DFT results

ordered Hf0.25Zr0.75Se3 (No. 8), +3% uniaxial strain along [010], other dimensions held
functional: r2SCANh
calculated smallest direct gap: 1.658 eV

Sc5MnPd4 (No. 123), no spin
functional: DFT (PBEsol)
density of states within about 0.4 eV of the Fermi level: 0.900 states/eV per atom

Ag2ZnSnS2Te2 (No. 1)
functional: MACE-MPA-0 (machine-learned potential)
bulk modulus: 33 GPa

HfZr2VS8 (No. 21)
functional: DFT-LDA
remark: doubtful: it includes the strain energy of another functional's geometry
formation energy: -1.35 eV/atom